Computed values

1. ordered CuGa0.5Al0.5O2 (P-3m1): MACE-MPA-0 (machine-learned potential) Hill-averaged shear modulus G_H 64.24 GPa, E_VRH 168.8 GPa, elastic constant C11 232.9 GPa, elastic constant C12 79.47 GPa, elastic constant C13 86.83 GPa, elastic constant C33 445.0 GPa
2. KInS2 (R-3m), +0.75% biaxial strain in the (0001) plane: DFT-PBE reciprocal of the direction-averaged inverse hole effective mass 0.697 mₑ
3. ordered CdS0.6Se0.4 (R3m): MACE-MPA-0 (machine-learned potential) average volume per atom 27.8 Å3/atom
4. chromium nitride (CrN) (I4/mmm), +1% biaxial strain in (001), no Poisson relaxation: DFT-PBEsol net spin moment 0.00 Bohr magnetons per atom
5. ordered Cd0.5Zn0.5S (P3m1), P3m1 ordering, 50% unlike pairs: DFT (LDA) ΔE relative to the P3m1 ordered structure (25% unlike pairs) 0.640 meV/atom
6. GeSi2N4 (Pm), +2% uniaxial deformation along [010]: GFN1-xTB (tight binding) average volume per atom 11.9 Å3/atom
7. Au3Bi (Pmmn): DFT (r2SCAN) near-Fermi-level density of states (DOS, window half-width ≈ 0.2 eV) 0.381 states/eV per atom
8. GeSiO4 (I-4), -1.2% biaxial strain in the (110) plane: revTPSS calculated minimum direct band gap 5.276 eV
9. ordered Ga0.5Al0.5P (Pmn2_1), (001)-plane biaxial strain: +1.5%: GFN1-xTB (tight binding) average volume per atom 22.2 Å3/atom
10. Co6PdGaN2 (P4/mmm): DFT-PBEsol near-Fermi-level density of states (DOS, window half-width ≈ 0.2 eV) 1.095 states/eV per atom, electron spin polarization in an energy window around E_F -53.73 %, max. atomic spin moment m_s 1.402 μB
11. Y3AlO6 (Cm), P = 4 GPa: HSE06@PBE calculated energy gap 5.61 eV
12. Li4Ti5Mn3O16 (Cm): PBE+U net spin moment 0.18 Bohr magnetons per atom
13. TiNbAlC (P-6m2): PET-MAD-S 1.6 (machine-learned potential) formation energy -0.75 eV atom⁻¹
14. Ti2SiO6 (C2): GW (G₀W₀@PBE) calculated minimum direct band gap 6.345 eV
15. IrSi2 (Fm-3m): DFT-PBEsol average volume per atom 15.2 Å3/atom
16. WReS3Se, sheet: DFT-PBE mean nearest-neighbour distance 2.420 Å, height difference Δz between the highest and lowest atoms 3.434 Å, unit-cell edge length a 3.184 Å, b lattice parameter 5.559 Å, average W-site bond length (6 nearest neighbors) 2.473 Å